Calculated properties

Formula, System, Functional, Remark, "Core-level C 1s binding-energy shift (relative to C bonded to 2 H and 2 C in gaseous butanal, 1.50 and 1.52 Å from its heavy neighbours) [eV]", "Initial-state part of the C 1s shift (relative to C bonded to 2 H and 2 C in gaseous butanal, 1.50 and 1.52 Å from its heavy neighbours) [eV]", "Final-state (screening) part of the C 1s shift (relative to C bonded to 2 H and 2 C in gaseous butanal, 1.50 and 1.52 Å from its heavy neighbours) [eV]"
α-cristobalite SiO2(101) slab with single (Q3) silanols at a coverage of 4.9 nm⁻², "C atom (in a molecule with no bond to the surface; bonded to 2 H and 2 C; C-C 1.49 to 1.52 Å) of intact adsorbed butanal, coverage 0.61 per nm²", r2SCAN ΔSCF on r2SCAN+rVV10 geometries, "not checked against measurements; at best metastable, as a reacted form is lower", 0.11, 0.79, -0.68